Simulation summary

Calculations on the reaction TiCl4* + Si* → TiCl3* + SiCl* on Si/Ti-terminated C54-TiSi2(131) (axes a < b < c) with rev-vdW-DF2 (remark: the barrier may be too low, as DFT didn't follow the whole path) yield a Ti-Cl bond length in the transition state (breaking bond) of 3.41 angstrom, a Cl-Si bond length in the transition state (forming bond) of 2.55 angstrom, a magnitude of the imaginary vibrational wavenumber at the saddle point, slab kept rigid of 87 cm-1, a net QTAIM charge on the adsorbate in the transition state of -0.70 e and a change in forward activation energy on including zero-point energy of -0.01 eV.

With rev-vdW-DF2, we obtain for the reaction Ti(N(CH3)2)2Cl2* + Al(N(CH3)2)2* → Al(N(CH3)2)2Cl* + Ti(N(CH3)2)2Cl* on Al-terminated γ-TiAl(110) (remark: close to its periodic image, so may depend on the cell's size) a Ti-Cl bond length in the transition state (breaking bond) of 3.64 angstrom, a Cl-Al bond length in the transition state (forming bond) of 3.49 angstrom, a magnitude of the imaginary vibrational wavenumber at the saddle point, slab kept rigid of 71 cm-1, a net QTAIM charge on the adsorbate in the transition state of -2.69 e and a change in forward activation energy on including zero-point energy of -0.03 eV.